DFT results

| formula | space group | case | theory | remark | result |
|---|---|---|---|---|---|
| quartz (silicon dioxide) | No. 154 | Ir interstitial defect (Ir_{i}), total spin moment of 1 μB in the 0 charge state and 0 μB in the -1 charge state | DD-r²SCAN | such values missed their lab check | relaxation energy (charge 0, from the geometry of charge -1) 1.35 eV; Huang Rhys factor (charge 0, from the geometry of charge -1) 58; effective phonon energy (charge 0, along the 0/-1 configuration coordinate) 18 meV; relaxation energy (charge -1, from the geometry of charge 0) 1.32 eV; Huang Rhys factor (charge -1, from the geometry of charge 0) 49; effective phonon energy (charge -1, along the 0/-1 configuration coordinate) 21 meV |
| hexagonal La2O3 | P-3m1 | Mn on La's site, net spin 3 μB at charge +1 and 4 μB at charge 0, in a metastable form at charge +1 | HSE06 hybrid DFT | one charge is never the lowest (negative U); may be a broken-symmetry spin state; from an extrapolated curve; such values missed their lab check | relaxation energy (charge +1, from the geometry of charge 0) 0.94 eV; Huang Rhys factor (charge +1, from the geometry of charge 0) 35 |
| m-hafnia | - | La atom occupying a Hf lattice site (LaHf), total spin moment of 3 μB in the +2 charge state and 2 μB in the +1 charge state | HISS | the same atoms are lower as another defect; from an extrapolated curve; such values missed their lab check | relaxation energy (charge +2, from the geometry of charge +1) 1.35 eV; Huang Rhys factor (charge +2, from the geometry of charge +1) 44 |
| monoclinic IGZO | No. 10 | vacancy on the O sublattice next to Ga on the Zn site (VO–GaZn), cation-ordered structure, O site coordinated by 3 In + 1 Zn, average distance 2.12 Å, total magnetic moment 1 μB for q = +2 and 0 μB for q = +1, metastable configuration for q = +1 | DD-r²SCAN | one charge is never the lowest (negative U); the pair isn't bound at some charges; such values missed their lab check | relaxation energy (charge +2, from the geometry of charge +1) 1.60 eV; relaxation energy (charge +1, from the geometry of charge +2) 1.06 eV |
| zinc blende Si0.5Ge0.5 | No. 216 | Zn interstitial defect (Zn_{i}), ordered-alloy cell, N↑ − N↓ equivalent to 0 μB with defect charge +2 and 1 μB with defect charge +1 | r2SCAN meta-GGA | one charge would lose its carrier to a band; such values missed their lab check | relaxation energy (charge +2, from the geometry of charge +1) 0.01 eV; Huang Rhys factor (charge +2, from the geometry of charge +1) 0.59; effective phonon energy (charge +2, along the +2/+1 configuration coordinate) 25 meV; relaxation energy (charge +1, from the geometry of charge +2) 0.01 eV; Huang Rhys factor (charge +1, from the geometry of charge +2) 0.59; effective phonon energy (charge +1, along the +2/+1 configuration coordinate) 25 meV |
| wurtzite gallium(III) nitride | No. 186 | N on the Ga site (NGa), total spin moment of 1 μB in the -1 charge state and 2 μB in the -2 charge state | DD-r²SCAN | the spin is unsure; such values missed their lab check | relaxation energy (charge -1, from the geometry of charge -2) 0.80 eV; Huang Rhys factor (charge -1, from the geometry of charge -2) 15; effective phonon energy (charge -1, along the -1/-2 configuration coordinate) 47 meV; relaxation energy (charge -2, from the geometry of charge -1) 0.97 eV; Huang Rhys factor (charge -2, from the geometry of charge -1) 17; effective phonon energy (charge -2, along the -1/-2 configuration coordinate) 53 meV |
| diamond cubic Si | Fd-3m | Tl on Si's site, net spin 1 μB at charge 0 and 0 μB at charge -1 | HISS | from an extrapolated curve; such values missed their lab check | relaxation energy (charge 0, from the geometry of charge -1) 0.15 eV; Huang Rhys factor (charge 0, from the geometry of charge -1) 8.6 |
| zinc-blende GaAs | F-43m | Ni on Ga's site, net spin 2 μB at charge -1 and 1 μB at charge -2 | r2SCAN meta-GGA | one charge would lose its carrier to a band; such values missed their lab check | relaxation energy (charge -1, from the geometry of charge -2) 0.13 eV; Huang Rhys factor (charge -1, from the geometry of charge -2) 8.9; effective phonon energy (charge -1, along the -1/-2 configuration coordinate) 14 meV; relaxation energy (charge -2, from the geometry of charge -1) 0.12 eV; Huang Rhys factor (charge -2, from the geometry of charge -1) 8.6; effective phonon energy (charge -2, along the -1/-2 configuration coordinate) 13 meV |
| HfZrO4 | Pc | vacancy of O, on the O site with 2 Hf + 2 Zr neighbours at a mean 2.19 Å, net spin 0 μB at charge 0 and 1 μB at charge -1, in a metastable form at charge 0 | r2SCAN meta-GGA | from an extrapolated curve; such values missed their lab check | relaxation energy (charge -1, from the geometry of charge 0) 0.67 eV; Huang Rhys factor (charge -1, from the geometry of charge 0) 17 |
| alpha-As2Te3 | C2/m | interstitial Ru | r²SCAN+rVV10 with HSE06 band edges | a lower state may be missing; unreliable, as a larger cell changes the relaxation energy greatly; this method missed its lab check on levels | relaxation energy (electron capture at charge +1) 0.15 eV; mean phonon energy (electron capture at charge +1) 14 meV |
| 4H-silicon carbide | No. 186 | vacancy on the Si sublattice next to a B atom occupying a Si lattice site (VSi–BSi), at two h-type Si lattice sites, spin moment 3 μB in the -2 charge state and 2 μB in the -3 charge state, the -3 state being metastable rather than the lowest-energy form | HISS | the spin is unsure; the pair isn't bound at some charges; such values missed their lab check | relaxation energy (charge -2, from the geometry of charge -3) 0.40 eV; Huang Rhys factor (charge -2, from the geometry of charge -3) 5.6; effective phonon energy (charge -2, along the -2/-3 configuration coordinate) 63 meV; relaxation energy (charge -3, from the geometry of charge -2) 0.42 eV; Huang Rhys factor (charge -3, from the geometry of charge -2) 5.5; effective phonon energy (charge -3, along the -2/-3 configuration coordinate) 68 meV |
| beta-Si3N4 | P63/m | vacancy of N, on the N site with 3 Si neighbours at a mean 1.73 Å, net spin 0 μB at charge +3 and 1 μB at charge +2 | HSE06 hybrid DFT | one charge is never the lowest (negative U); such values missed their lab check | relaxation energy (charge +3, from the geometry of charge +2) 1.77 eV; Huang Rhys factor (charge +3, from the geometry of charge +2) 57; effective phonon energy (charge +3, along the +3/+2 configuration coordinate) 28 meV; relaxation energy (charge +2, from the geometry of charge +3) 2.05 eV; Huang Rhys factor (charge +2, from the geometry of charge +3) 53; effective phonon energy (charge +2, along the +3/+2 configuration coordinate) 36 meV |
| bixbyite In2O3 | Ia-3 | interstitial O, net spin 1 μB at charge -1 and 0 μB at charge -2 | HISS | one charge is never the lowest (negative U); such values missed their lab check | relaxation energy (charge -1, from the geometry of charge -2) 1.33 eV; Huang Rhys factor (charge -1, from the geometry of charge -2) 44; effective phonon energy (charge -1, along the -1/-2 configuration coordinate) 27 meV; relaxation energy (charge -2, from the geometry of charge -1) 1.70 eV; Huang Rhys factor (charge -2, from the geometry of charge -1) 50; effective phonon energy (charge -2, along the -1/-2 configuration coordinate) 31 meV |
| α-aluminum oxide | No. 167 | Ir atom occupying an Al lattice site (IrAl), total spin moment of 2 μB in the -2 charge state and 1 μB in the -3 charge state | r2SCAN meta-GGA | one charge is never the lowest (negative U); the spin is unsure; such values missed their lab check | relaxation energy (charge -2, from the geometry of charge -3) 2.44 eV |
| tetragonal hafnium orthosilicate | No. 141 | vacancy on the O sublattice (VO), total spin moment of 1 μB in the -1 charge state and 0 μB in the -2 charge state | HSE06 hybrid DFT | one charge is never the lowest (negative U); the spin is unsure; a lower electronic state was found; such values missed their lab check | relaxation energy (charge -1, from the geometry of charge -2) 1.04 eV; Huang Rhys factor (charge -1, from the geometry of charge -2) 35; effective phonon energy (charge -1, along the -1/-2 configuration coordinate) 23 meV; relaxation energy (charge -2, from the geometry of charge -1) 1.03 eV; Huang Rhys factor (charge -2, from the geometry of charge -1) 32; effective phonon energy (charge -2, along the -1/-2 configuration coordinate) 25 meV |
| m-zirconium dioxide | - | Os atom occupying a Zr lattice site (OsZr), total spin moment of 1 μB in the -1 charge state and 0 μB in the -2 charge state | HISS | such values missed their lab check | relaxation energy (charge -1, from the geometry of charge -2) 1.23 eV; Huang Rhys factor (charge -1, from the geometry of charge -2) 35; effective phonon energy (charge -1, along the -1/-2 configuration coordinate) 30 meV; relaxation energy (charge -2, from the geometry of charge -1) 0.99 eV; Huang Rhys factor (charge -2, from the geometry of charge -1) 32; effective phonon energy (charge -2, along the -1/-2 configuration coordinate) 25 meV |
| diamond-cubic germanium | No. 227 | Mn interstitial defect (Mn_{i}), total spin moment of 5 μB in the +2 charge state and 4 μB in the +1 charge state | r2SCAN meta-GGA | such values missed their lab check | relaxation energy (charge +2, from the geometry of charge +1) 0.06 eV; Huang Rhys factor (charge +2, from the geometry of charge +1) 4.6; effective phonon energy (charge +2, along the +2/+1 configuration coordinate) 14 meV; effective phonon energy (charge +1, along the +2/+1 configuration coordinate) 14 meV; emission width at 0 K (hole capture at charge +1) 0.07 eV |